Computed values

According to r²SCAN, Ti5TaN6 [C2/m] has a principal EFG component V_zz at the Ta site of 0.67 ×10²¹ V/m², an asymmetry parameter η of the Ta EFG tensor of 0.48, a Ta quadrupolar coupling magnitude of 51.4 MHz and a highest ν_NQR(Ta) of 10.7 MHz.
At the r²SCAN level, ScZr3Co2 [Pmc21] shows a principal EFG component V_zz at the Sc site of -2.14 ×10²¹ V/m², an asymmetry parameter η of the Sc EFG tensor of 0.96, a Sc quadrupolar coupling magnitude of 11.4 MHz and a highest ν_NQR(Sc) of 2.20 MHz.